First-principles data

r²SCAN gives CeNiAsO (space group #129) a Ni-site V_zz of 1.53 ×10²¹ V/m², an electric field gradient asymmetry η at the nickel nucleus of 0.00, a magnitude of C_Q(Ni) of 6.00 MHz, a highest-frequency Ni NQR line of 3.00 MHz, an As-site V_zz of 1.42 ×10²¹ V/m² and an electric field gradient asymmetry η at the arsenic nucleus of 0.29.
r2SCAN+rVV10 gives CaI2·2H2O (space group C2/m) a Ca-site V_zz of -4.60 ×10²¹ V/m², an electric field gradient asymmetry η at the calcium nucleus of 0.07, a magnitude of C_Q(Ca) of 4.54 MHz, a highest-frequency Ca NQR line of 0.971 MHz, an O-site V_zz of -15.3 ×10²¹ V/m² and an electric field gradient asymmetry η at the oxygen nucleus of 0.73.
r²SCAN predicts that Mn₃RhAs₄ (space group #10) has a Rh-site V_zz of -1.29 ×10²¹ V/m² and an electric field gradient asymmetry η at the rhodium nucleus of 0.84.
r²SCAN gives RePO₅ (space group #15) a Re-site V_zz of 11.2 ×10²¹ V/m², an electric field gradient asymmetry η at the rhenium nucleus of 0.55, a magnitude of C_Q(Re) of 524 MHz, a highest-frequency Re NQR line of 149 MHz, a P-site V_zz of 4.09 ×10²¹ V/m² and an electric field gradient asymmetry η at the phosphorus nucleus of 0.15.
r²SCAN predicts that MgAg₈In₂ (space group #12) has a Mg-site V_zz of 0.15 ×10²¹ V/m², an electric field gradient asymmetry η at the magnesium nucleus of 0.96, a magnitude of C_Q(Mg) of 0.746 MHz, a highest-frequency Mg NQR line of 0.199 MHz, an In-site V_zz of -2.89 ×10²¹ V/m² and an electric field gradient asymmetry η at the indium nucleus of 0.16.
r²SCAN gives Ti₂Nb₃Sn₂ (space group #12) a Ti-site V_zz of -1.51 ×10²¹ V/m², an electric field gradient asymmetry η at the titanium nucleus of 0.16, a magnitude of C_Q(Ti) of 9.04 MHz, a highest-frequency Ti NQR line of 1.93 MHz, a Sn-site V_zz of -5.28 ×10²¹ V/m² and an electric field gradient asymmetry η at the tin nucleus of 0.43.
r2SCAN+rVV10 gives RbNaAgAs (space group P21/m) a Rb-site V_zz of -2.85 ×10²¹ V/m², an electric field gradient asymmetry η at the rubidium nucleus of 0.59, a magnitude of C_Q(Rb) of 9.20 MHz, a highest-frequency Rb NQR line of 4.86 MHz, a Na-site V_zz of 0.72 ×10²¹ V/m² and an electric field gradient asymmetry η at the sodium nucleus of 0.16.
r²SCAN gives Na3MnRh3S8 (space group R-3m) a Na-site V_zz of -0.34 ×10²¹ V/m², an electric field gradient asymmetry η at the sodium nucleus of 0.61, a magnitude of C_Q(Na) of 0.848 MHz, a highest-frequency Na NQR line of 0.449 MHz, a Mn-site V_zz of 1.78 ×10²¹ V/m² and an electric field gradient asymmetry η at the manganese nucleus of 0.00.
r²SCAN predicts that Ba₂Rh₂Cu (space group #71) has a Cu-site V_zz of 3.50 ×10²¹ V/m², an electric field gradient asymmetry η at the copper nucleus of 0.97, a magnitude of C_Q(Cu) of 18.6 MHz and a highest-frequency Cu NQR line of 10.6 MHz.
r²SCAN predicts that RaSiO3 (space group P212121) has a Ra-site V_zz of 27.0 ×10²¹ V/m², an electric field gradient asymmetry η at the radium nucleus of 0.72, a Si-site V_zz of -4.05 ×10²¹ V/m² and an electric field gradient asymmetry η at the silicon nucleus of 0.81.
r2SCAN+U predicts that lithium molybdate(IV) (space group #12) has a Mo-site V_zz of -7.51 ×10²¹ V/m², an electric field gradient asymmetry η at the molybdenum nucleus of 0.06, a magnitude of C_Q(Mo) of 3.99 MHz and a highest-frequency Mo NQR line of 1.20 MHz.
r²SCAN gives Sc₅Si₂Sb₂ (space group #64) a Si-site V_zz of 2.73 ×10²¹ V/m², an electric field gradient asymmetry η at the silicon nucleus of 0.29, a Sb-site V_zz of -3.03 ×10²¹ V/m², an electric field gradient asymmetry η at the antimony nucleus of 0.75, a magnitude of C_Q(Sb) of 39.7 MHz and a highest-frequency Sb NQR line of 11.0 MHz.
r²SCAN gives LiTaSe₃ (space group #5) a Ta-site V_zz of -9.48 ×10²¹ V/m², an electric field gradient asymmetry η at the tantalum nucleus of 0.79, a magnitude of C_Q(Ta) of 727 MHz and a highest-frequency Ta NQR line of 145 MHz.
r²SCAN gives Ca₂BiTaO₆ (space group #11) a Bi-site V_zz of -39.5 ×10²¹ V/m², an electric field gradient asymmetry η at the bismuth nucleus of 0.29, a magnitude of C_Q(Bi) of 403 MHz, a highest-frequency Bi NQR line of 66.7 MHz, a Ta-site V_zz of 34.0 ×10²¹ V/m² and an electric field gradient asymmetry η at the tantalum nucleus of 0.10.
r²SCAN predicts that ScPd₆Tl (space group #123) has a Sc-site V_zz of -1.36 ×10²¹ V/m², an electric field gradient asymmetry η at the scandium nucleus of 0.00, a magnitude of C_Q(Sc) of 7.21 MHz, a highest-frequency Sc NQR line of 1.55 MHz, a Tl-site V_zz of 7.57 ×10²¹ V/m² and an electric field gradient asymmetry η at the thallium nucleus of 0.00.
r2SCAN+rVV10 predicts that Tl₃Bi₃TiSe₈ (space group #166) has a Tl-site V_zz of -8.95 ×10²¹ V/m², an electric field gradient asymmetry η at the thallium nucleus of 0.65, a Bi-site V_zz of -4.76 ×10²¹ V/m², an electric field gradient asymmetry η at the bismuth nucleus of 0.40, a magnitude of C_Q(Bi) of 48.6 MHz and a highest-frequency Bi NQR line of 7.99 MHz.